{"compound": "wurtzite AlN(0001) capacitor with shorted HfN(110) electrodes", "system": "8-cation-layer film, NaCl-type HfN coherently strained to it, single domain, atomically abrupt interfaces, polarization pointing from layer 1 to the last layer", "method": "r2SCAN+rVV10", "remark": "not checked against measurements", "average atoms-in-molecules (AIM) charge per cation in cation layer 1 [e]": 2.39, "average atoms-in-molecules (AIM) charge per cation in cation layer 2 [e]": 2.40, "average atoms-in-molecules (AIM) charge per cation in cation layer 3 [e]": 2.40, "average atoms-in-molecules (AIM) charge per cation in cation layer 4 [e]": 2.40, "average atoms-in-molecules (AIM) charge per cation in cation layer 5 [e]": 2.40, "average atoms-in-molecules (AIM) charge per cation in cation layer 6 [e]": 2.40}
{"compound": "shorted FeCAP made of (001)-oriented Pca21 Hf₀.₅Zr₀.₅O₂ and (111)-oriented, nitrogen-terminated HfN electrodes", "system": "8 cation layers, ordered alloy, rock-salt HfN pseudomorphic to the film, abrupt, single domain, P = 0 for cubic fluorite, layers numbered from the interface the polarization points away from", "method": "r2SCAN+rVV10", "remark": "not checked against measurements; the electrode is strained by up to 5.3%; an electrode reconstructed", "average atoms-in-molecules (AIM) charge per cation in cation layer 1 [e]": 2.62, "average atoms-in-molecules (AIM) charge per cation in cation layer 2 [e]": 2.67, "average atoms-in-molecules (AIM) charge per cation in cation layer 3 [e]": 2.67, "average atoms-in-molecules (AIM) charge per cation in cation layer 4 [e]": 2.67, "average atoms-in-molecules (AIM) charge per cation in cation layer 5 [e]": 2.67, "average atoms-in-molecules (AIM) charge per cation in cation layer 6 [e]": 2.67}
{"compound": "short-circuited W(110)/Pca2_1-HfO₂(001)/W(110) heterostructure", "system": "8 cation planes thick, bcc W strained to fit the film, abrupt single-domain model, polarization counted from cubic fluorite, with 1/2 O removed and 1/2 N added for each outermost cation at its top interface, polarized toward the top interface, planes counted from the interface that the polarization points away from", "method": "r2SCAN+rVV10", "remark": "not checked against measurements", "average atoms-in-molecules (AIM) charge per cation in cation layer 1 [e]": 2.43, "average atoms-in-molecules (AIM) charge per cation in cation layer 2 [e]": 2.66, "average atoms-in-molecules (AIM) charge per cation in cation layer 3 [e]": 2.66, "average atoms-in-molecules (AIM) charge per cation in cation layer 4 [e]": 2.66, "average atoms-in-molecules (AIM) charge per cation in cation layer 5 [e]": 2.66, "average atoms-in-molecules (AIM) charge per cation in cation layer 6 [e]": 2.65}